Calculated properties

With DFT-HSE06, we obtain for the oxygen vacancy with adjacent nitrogen substitution (2 N for 2 O) close to the interface of amorphous SiO₂ on amorphous InGaZnO₄ (model 2) (distance from interface 2 into the amorphous InGaZnO₄: 1.3 Å) (remark: one site in one model; a nearby site is lower; a lower state of another sort isn't counted; the defect moves or rebonds away from this site; includes a wider rearrangement of the stack; an unsure charge correction; this method missed its lab check) a trap energy ET − EV for the +3/0 transition, with respect to the a-InGaZnO₄ valence band of 1.52 eV. Calculations on missing O atom with N added, near the boundary of amorphous Al₂O₃ on amorphous InGaZnO₄ (distance from interface 1 into the amorphous Al₂O₃: 1.2 Å) with HISS (remark: one site in one model; one charge is only metastable; the glass itself may hold the carrier; includes a wider rearrangement of the stack; the same calculation in HSE06 missed its lab check) yield a trap energy ET − EV for the +2/+1 transition, with respect to the a-InGaZnO₄ valence band of 3.67 eV.